DFT results

Calculations on Ba₂La₄CuPtO₁₀ (Cmmm) with r²SCAN yield a volume of 15.5 Å³/atom.
With r²SCAN, we obtain for YMn₂Ge₂ (I4/mmm) (without spin polarization) a volume of 16.1 Å³/atom.
With r²SCANh, we obtain for La₂₄In₇O₄₅(BO₃) (Cm) (without spin polarization) a volume of 16.4 Å³/atom.
With r²SCAN, we obtain for Ga₆Ge₅ (R3̄c) a volume of 20.2 Å³/atom.
With r²SCAN, we obtain for Sr₄Os₆O₁₉ (I23) a volume of 13.4 Å³/atom.
Calculations on La₆Ir₂Cu (P3̄1m) with PBEsol yield a volume of 32.6 Å³/atom.
Calculations on Na₃GdI₆ (C2) with r²SCAN+rVV10 yield a volume of 37.7 Å³/atom.
Calculations on La2BiCuS5 (Pnma) with r²SCAN yield a volume of 22.9 Å³/atom.